Computed values

crystal, symmetry, system, method, remark, result
AlN, -, "arsenic substitutional on nitrogen, charge +3, spin 1/2, about C1 symmetry, nucleus: Al with 4 N at 1.87 to 1.97 Å, 3.13 Å from the atom with the most spin", r2SCAN on HSE06 geometries, -, ²⁷Al CQ 8.04 MHz; spin density integrated over the atom's Voronoi cell 0.005 electrons
alpha-Al2O3, R-3c, "pair made of a nitrogen substitutional on oxygen and an oxygen-site vacancy, charge +2, spin 1/2, about C1 symmetry, nucleus: Al with 4 O at 1.75 to 1.96 Å and 1 N at 1.86 Å, 1.86 Å from the atom with the most spin", r2SCAN on HSE06 geometries, "the sign means little, as η is near 1", ²⁷Al CQ 7.44 MHz